First-principles data

HgS (mercury sulfide) (space group Pmn2<sub>1</sub>) was studied in r2SCAN+rVV10, where its heat of formation equals -0.2 eV/atom. As measured, HgS (phase not stated) has a formation enthalpy of -58.2 kJ/mol (298 K).

Within DFT-r2SCAN, Al<sub>3</sub>Mg<sub>2</sub>S<sub>8</sub>Ti (space group R-3m) is found to have a heat of formation of -1.4 eV/atom.